Simulation summary

the clean Ag(111) surface after uptake of 3.5 F atoms/nm² (0.86 nm² slab cell) was studied in r2SCAN+rVV10, where its number of broken back bonds per cell equals 0.
Within r2SCAN+rVV10, initially bare α-MoO3(010), after replacing 5.4 O per nm² by S (1.29 nm² slab cell) (remark: the slab may be too thin) is found to have a number of broken back bonds per cell of 0.
Within r2SCAN+rVV10, Br-terminated Si(100)-(2×1), one Br per dimer atom, after substituting F for 1.7 Br per nm² (1.18 nm² slab cell) is found to have a number of broken back bonds per cell of 0.
Within r2SCAN+rVV10, initially bare W(100), after adsorbing 1.3 F per nm² (0.80 nm² cell) (remark: r2SCAN+rVV10's magnetism here may be an artefact) is found to have a number of broken back bonds per cell of 0.
Within r2SCAN+rVV10, 4H-SiC(11-20), clean before adsorbing 22.4 H nm⁻² (1.07 nm² slab cell) (remark: a rebuilt layer, which a real surface needn't reach) is found to have a number of broken back bonds per cell of 4.
Within r2SCAN+rVV10, a rearranged configuration of F-bearing a-Al2O3 after HF adsorption at 7.2 molecules/nm² (1.11 nm² slab cell) (remark: a rebuilt layer, which a real surface needn't reach; one patch of a glass that a learned potential made) is found to have a number of broken back bonds per cell of 11.
the F-modified AlN(0001) surface (3 F per 4 top Al) after exchanging 3.0 N per nm² for 3 F each (1.00 nm² slab cell) was studied in r2SCAN+rVV10 (remark: a rebuilt layer, which a real surface needn't reach; the polar slab has an unscreened field), where its number of broken back bonds per cell equals 2.
Within r2SCAN+rVV10, initially bare Ir(100), after adsorbing 10.2 Cl per nm² (1.18 nm² cell) is found to have a number of broken back bonds per cell of 0.